First-principles data

formula	symmetry	case	functional	remark	result
+2 charge state of the peroxide created when holes self-trap in amorphous InGaZnO4 with its density lowered to 5.24 g/cm³	-	on atoms within a few Å of an O site at the VBM, initially bonded to Ga (1.81 Å), Zn (1.93 Å) and Zn (1.95 Å), E_F at the CBM, relative to the pristine film	HSE06	a learned potential made the glass; not checked against measurements, and a related check on crystals missed; one site in one model	formation energy (charge +2) 4.02 eV
amorphous oxide with a metal composition of In:Ga:Zn = 2:1:1	-	Zn atom (bonded to 4 O; to 5 O without the defect; 2.21 Å from the defect) at an O vacancy holding two H (charge 0; as two H on metals; the missing O was bonded to 1 In, 1 Ga and 2 Zn; nearest metals In at 1.9 Å, Ga at 2.0 Å, Zn at 2.1 Å, Zn at 2.2 Å and Zn at 3.6 Å)	r2SCAN	not checked against measurements; a learned potential made the glass; with the core hole its sign may differ	initial-state Zn 1s binding-energy shift (relative to its element's mean in the defect-free film) 0.23 eV; initial-state Zn 1s binding-energy shift (relative to the same atom without the defect) 0.52 eV
CH3CH2C(O)CHCCHC* + O* → CH3CHC(O)CHCCHC* + OH* step on the (0001) surface of Ru	-	-	r²SCAN+rVV10//rev-vdW-DF2	not checked against measurements	reaction energy (each species adsorbed separately) 0.48 eV
HfO2	Pca21	interstitial H, charge 0, spin 1/2, about C1 symmetry, nucleus: Hf with 7 O at 2.08 to 2.25 Å and 1 H at 2.54 Å, 2.54 Å from the atom with the most spin	r²SCAN on HSE06 geometries	this charge is never the stable one; the electron may be partly the host's own	net spin on the atom (in its Voronoi cell) 0.179 electrons
(111) ISF in fcc Al0.917Ge0.083 solid solution with random site occupancy	-	without solute segregation	r2SCAN	rough	expansion normal to the fault 0.10 Å
α-cristobalite SiO2(101) with 2.4 OSiMe3 and 2.4 OH per nm²	-	O atom (in O2; bonded to O, and to C of the surface; accepting an H bond from O) of reacted O2 (turned into CH3O2 (with CH3 from the slab, on Si)), coverage 0.61 per nm²	PBEsol ΔSCF on r²SCAN+rVV10 geometries	not checked against measurements; one of several forms of this termination; other products may be lower; less sure, as electrons probably drifted into a level that the hole pulls down	core-level O 1s binding-energy shift (relative to O bonded to 2 H in gaseous H2O) -0.85 eV
SiCl4 adsorbed on Si(111), with one Cl on each top Si atom	-	coverage 0.87 per nm², intact	RPA@PBEsol//r²SCAN+rVV10	not checked against measurements	adsorption energy (negative if bound) -0.25 eV
electron-attachment-induced cleavage of vapor-phase GaH2I into neutral GaH2 and the atomic iodine anion	-	-	CCSD(T)//ωB97X-D3(BJ)	not checked against measurements	thermochemical threshold energy at 0 K 0.31 eV
initially bare Mo(100), after adsorbing 5.1 F per nm²	-	0.79 nm² cell	r²SCAN+rVV10	r2SCAN+rVV10's magnetism here may be an artefact	number of broken back bonds in the cell 0.0
theta-Al2O3	C2/m	N_O defect, charge 0, spin 1/2, on the O site with 3 Al at a mean 1.79 Å, about Cs symmetry, nucleus: O with 3 Al at 1.75 to 1.87 Å, 2.85 Å from the atom with the most spin, mean of 2 alike	HSE06	-	isotropic ¹⁷O hyperfine coupling a -2.15 MHz; axial ¹⁷O hyperfine coupling b (A∥ = a + 2b) -2.27 MHz; quadrupole coupling eQVzz/h of ¹⁷O 2.95 MHz; field-gradient asymmetry η 0.14; net spin on the atom (in its Voronoi cell) 0.011 electrons; net p spin on the atom (in its PAW sphere) 0.009 electrons
a free-standing (110) film of 8 cation layers cut from monoclinic (P21/c) ZrO2	-	with 1 × (O replaced by 2 F) on each face per 39 Å² cell	LDA on r²SCAN+rVV10 geometries	not checked against measurements	surface energy (mean of both faces, relative to the crystal and free HF and H2O at 0 K) 0.43 J/m²; energy relative to the bulk monoclinic (P21/c) phase and free HF and H2O at 0 K 129.5 meV per cation; energy change from the bare film (per O replaced by 2 F, taking up HF and giving off H2O, negative if favorable) -2.724 eV; magnitude of the difference between its faces' vacuum levels 0.00 eV
La2O3 (0001) facet (hexagonal phase, hydroxylated with OH, rearranged) after an areal HF uptake of 0.8 nm⁻²	-	1.20 nm² supercell	r²SCAN+rVV10	a rebuilt layer, which a real surface needn't reach	mean Bader charge before the modification (surface O bonded to 1 H of the added atoms) -1.34 e; mean Bader charge after the modification (surface O bonded to 1 H of the added atoms) -1.29 e; mean length of the intact back bonds to La before the modification (surface O bonded to 1 H of the added atoms) 2.308 Å; mean length of the intact back bonds to La after the modification (surface O bonded to 1 H of the added atoms) 2.543 Å
cyclo[CCHCH2CHCHCHCHCH] adsorbed on Cu(111)	-	-	RPBE//rev-vdW-DF2	the same calculation in rev-vdW-DF2 missed its lab check	formation energy (against CH4(g) and H2(g)) 12.58 eV